compound  symmetry  case  functional  remark  result
single Cu adatom on monolayer h-BN under 3% of biaxial tension  -  -  rev-vdW-DF2  the same calculation in r2SCAN+rVV10 missed its lab check on metal adatoms  ΔE_ads from the free atom (negative = exothermic) -0.414 eV
OH-covered wurtzite ZnO(0001) with 5.6 bridging OH groups per nm²  -  reaction OH* + MeOH → OMe* + H2O (surface group's replacement), slab model with a 1.08 nm² lateral cell  ωB97M-V//r²SCAN+rVV10  not checked against measurements; the polar slab has an unscreened field  adsorption energy before reaction, E(adsorbed) − E(separated) -0.94 eV; reaction energy at the most stable site found, from separated reactants to separated products -0.08 eV
wurtzite GaN  -  Re(Ga), charge +3, spin 1/2, about Cs symmetry, nucleus: Ga with 4 N at 1.91 to 2.05 Å, 3.28 Å from the atom with the most spin, mean of 4 alike  r²SCAN on HSE06 geometries  -  CQ(⁶⁹Ga) 38.2 MHz; atomic spin population (Voronoi partitioning) 0.013 electrons
amorphous Ga-Zn mixed oxide with a molar Ga-to-Zn ratio of 5:1  -  O atom (bonded to 3 Ga; 2.57 Å from the defect) at interstitial H (charge -1; as H on metal; nearest metals Ga at 1.5 Å, Ga at 2.5 Å, Ga at 2.8 Å, Ga at 2.9 Å and Ga at 2.9 Å)  HSE06 on r²SCAN geometries  such values missed their lab check; a learned potential made the glass; usually not the lowest form at this charge; includes a lasting rearrangement of the glass  C_Q(¹⁷O) 6.10 MHz
fourth first-order saddle point for rupture of the Si-O bond of the SiF₃-OSi(OH)₃ cluster (a model of SiO₂) by F⁻ in aqueous solution  -  6 further explicit waters, etchant at 1 mol/L, associative path; at this point: H transfer  ωB97M-V/SMD//B3LYP-D4  -  WBI of the Si–O bond to the leaving group 0.43; IAO atomic charge at the Si centre 1.96 e; IAO charge on the leaving O -0.92 e
BaZrO₃ perovskite (1 Mg_Zr + 1 O vacancy per 8 f.u.)  -  lowest-energy ordering found, stress-free Cm structure, pseudocubic setting with a ≤ b ≤ c, clamped single-domain response at 0 K  DFT (LDA)  not checked against measurements; functionals disagree on whether it's polar; the cell is polar, so this may be a frozen ferroelectric's response  εr along c between E = −1 and +1 MV/cm 45.7; P(1 MV/cm) − P(0) along c in the stiffer sense 3.92 μC/cm²; volumetric energy density stored at a c-axis bias of 1 MV/cm of the stiffer polarity 1.95 J/cm³; induced polarization P_ind at E = 1 MV/cm (along c, softer polarity) 3.99 μC/cm²; stored energy density at 1 MV/cm along c (softer field polarity) 1.98 J/cm³
baddeleyite-type HfO₂  -  nearest-neighbor S(O)–Nb(Hf) pair, charge 0, spin 1/2, on the O site with 3 Hf at a mean 2.08 Å, about C1 symmetry, nucleus: Nb with 6 O at 2.09 to 2.23 Å and 1 S at 2.31 Å, part of the defect and with the most spin  PBEsol on HSE06 geometries  -  atomic spin population (Voronoi partitioning) 0.658 electrons
clean MgO(100)  -  ordered monolayer of the carboxylic acid C11H5F17O2 (R-COOH → RCOO* + H*, R = 1H,1H,2H,2H-perfluorodecyl, H* on a surface anion), packing density 3.25 molecules/nm², 2 per supercell  rev-vdW-DF2  -  gauche defect count of the molecular tails 0 per cell; average number of bonds to the surface 2 per molecule; bond length ⟨r(O_mol–Mg_surf)⟩ 2.09 Å
Li-doped polar orthorhombic HfO₂ (Pca2₁) with Li on 6.25% of cation sites and charge-compensating vacancies on 4.69% of O sites  -  cell and ions relaxed to zero stress, single Hf₃₀Li₂O₆₁ SQS cell, single-domain state, 1 along the long axis, 3 along P measured from the fluorite phase  r²SCAN+rVV10  not checked against measurements  effective piezoelectric coefficient d33,f of a clamped film along c -0.96 pm/V
short-circuited Ti(0001)/ZrO₂(001)/Ti(0001) capacitor with a polar Pca2_1 film  -  8 cation monolayers, misfit taken up by straining the hcp Ti, atomically abrupt interfaces, no domain walls, polarization referred to the cubic fluorite structure  PBEsol with a finer k-mesh on r²SCAN+rVV10 geometries  the same calculation in HSE06 missed its lab check; the film became distorted at an interface  Schottky barrier for electrons ΦBn (P away from the contact) 0.66 eV; Schottky barrier for electrons ΦBn (P toward the contact) 0.36 eV
bare W(110)  -  band of the bend of CH bonded to two C and two W (mixed with the bend of CH bonded to two C and W; C-C stretch of CH bonded to two C and W; the 3rd highest in wavenumber of 5 such; 2 modes per cell) at the reacting site after the step RuCp2 → Ru(C5H5)* + C5H5*, 1.1 nm² cell  DFT-PBEsol  such values missed their lab check in r2SCAN+rVV10; the product may have lower forms  harmonic band position averaged over modes with intensities as weights 878 cm-1
adsorbate-free β-Ga₂O₃(010)  -  N atom (in C4H12N2Si; bonded to 2 C and Si) of reacted SiH(NMe2)3 (split into C4H12N2Si (on Ga and O), H (on Ga) and C2H6N (on Ga)), adsorbed at an areal density of 0.73/nm²  PBEsol ΔSCF on r²SCAN+rVV10 geometries  its lab check passed, but had no case like this; the surface is metastable, as it has a lower form; other products may be lower  N 1s core-level binding energy (CLBE, from the surface's pre-adsorption vacuum level, aligned to one measured peak) 404.72 eV
amorphous In-Zn mixed oxide with a molar In-to-Zn ratio of 5:1  -  In atom (with a share of the trapped electrons; neighbours O at 2.06, 2.08, 2.19 and 2.52 Å; nearest metal In at 2.77 Å; 2.0 Å from the defect) at an O vacancy holding one H (charge -1; as H on metal; the missing O was bonded to 4 In; nearest metals In at 1.9 Å, In at 2.0 Å, In at 2.3 Å, In at 2.9 Å and Zn at 3.7 Å)  DFT-r2SCAN  such values missed their lab check, which had only other elements; a learned potential made the glass; it may ionize in a larger cell; metals trap two of the electrons, and in HSE06 such forms are almost never as stable as charge +1  QCC C_Q for In-115 -231 MHz; electric field gradient asymmetry parameter 0.79
V2AlC  P63/mmc  Cd migration by the interstitial mechanism  DFT-r2SCAN  not checked against measurements  in-plane migration barrier, (001) plane 0.27 eV; upper-bound activation energy for migration in three dimensions 8.02 eV; transition-state solution energy of Cd, highest saddle, vs. elemental bulk Cd 5.09 eV
Pb (single atom) / free-standing pristine 1L 1H-MoSe₂  -  -  r²SCAN+rVV10  not checked against measurements; assumes that the spin changes freely  penetration barrier through the sheet from the landing site 5.53 eV
α-cristobalite SiO2(101) with 4.9 single silanols per nm²  -  reaction O-Mn(EtCp)* + H2O → O-Mn(OH)* + EtCpH (co-reactant's ligand exchange; following O-H* + Mn(EtCp)2 → O-Mn(EtCp)* + EtCpH; the grafted Mn is bonded to one O and one OH of the surface), 1.63 nm² cell  transition-state theory on HSE06-D3(BJ)//r²SCAN+rVV10  r2SCAN+rVV10 missed its lab check on barriers; the products lie above the transition state  log rate (base 10, s⁻¹ per free site) with the gas at 1 Torr as the initial state, at 100 °C 2.7; log rate (base 10, s⁻¹ per free site) with the gas at 1 Torr as the initial state, at 200 °C 2.5; log rate (base 10, s⁻¹ per free site) with the gas at 1 Torr as the initial state, at 300 °C 2.4; log rate (base 10, s⁻¹ per free site) with the gas at 1 Torr as the initial state, at 400 °C 2.3; base-10 logarithm of the rate constant (s⁻¹) at 100 °C, with the adsorbed state as the initial state 4.4; base-10 logarithm of the rate constant (s⁻¹) at 200 °C, with the adsorbed state as the initial state 6.0